First-principles data

compound; symmetry; case; functional; remark; result
InSnI3 (11-20); #148; film thickness 8.0 Å; HSE06; -; "mean distance to the nearest neighbour 3.017 Å; distance between the film's outermost nuclei 6.867 Å; shortest distance between two atoms 2.917 Å"
B5As3Sb2 (1 0 0); #5; film thickness 3.9 Å; HSE06; doubtful: it includes the strain energy of another functional's geometry; surface energy 1.62 J/m2
CoCuAu2In2; C2/m; -; vdW-DF-cx; doubtful: it includes the strain energy of another functional's geometry; energy of mixing from CuAuIn and CoAuIn in the Imma structure -34.37 meV/atom
GeS; -; Ge-site In (InGe) in a sheet, sublattice concentration 1/16; PBEsol; -; "net spin moment of the cell 1 μB; largest spin moment on one atom 0.193 μB"
Ru2Pt3 (10-11); #166; film thickness 9.4 Å; HSEsol; doubtful: it includes the strain energy of another functional's geometry; surface energy 2.76 J/m2
Hf2ZrNi4Ge2Si2; #44; -; r2SCAN+rVV10; -; formation energy -0.84 eV/atom
YHf4Ru5 (1 1 0); #123; film thickness 9.1 Å; PBEsol; -; surface energy 2.39 J/m2
TiPt; #123; neutral interstitial O atom (O_{i}), supercell of 32 atoms, under titanium-rich conditions; HSE06; doubtful: it includes the strain energy of another functional's geometry; formation energy -2.78 eV
Ti6Ge2Si; #157; -; PBEsol; -; density of states within about 0.4 eV of the Fermi level 0.707 states/eV per atom
Ti2CO; -; (110)-oriented slab, ca. 8 Å thick, outermost titanium exchanged for manganese; r2SCAN; -; "density of states within about 0.2 eV of the Fermi level 0.254 states/eV per atom; spin polarisation near the Fermi level -6.69 %; largest spin moment on one atom 3.866 μB"
Nb2Mo6CN7; #156; -; r2SCAN+rVV10; -; density of states within about 0.4 eV of the Fermi level 0.314 states/eV per atom
B1 SrO; -; Sr-site Rb (RbSr), sublattice concentration 1/16; PBEsol; -; "net spin moment of the cell 1 μB; largest spin moment on one atom 0.144 μB"